At the rev-vdW-DF2 level, AlH2(N(CH3)3) adsorbed on Al/Cu-terminated θ-CuAl2(101) shows a nearest-neighbour Al_ads–Cu_surf distance of 2.48 Å, a nearest-neighbor distance from adsorbate Al to surface Al of 2.77 Å, a nearest-neighbour H_ads–Al_surf distance of 1.80 Å, a length of the Al–N bond in the adsorbed state of 2.10 Å, a d_max(C-N) within the adsorbate of 1.49 Å and a d_max(Al-H) within the adsorbate of 1.73 Å.